Task: estimate the HSE06 result for the (010) surface of AuCu4 in Immm (3.5 Å film) (remark: doubtful).
Answer: near-Fermi-level density of states (DOS, window half-width ≈ 0.2 eV) 0.275 states/eV per atom

Q: What does HSE06 give for a (110)-oriented surface of V3GaC in No. 63 (11.3 Å film)?
A: The near-Fermi-level density of states (DOS, window half-width ≈ 0.2 eV) is 0.346 states/eV per atom.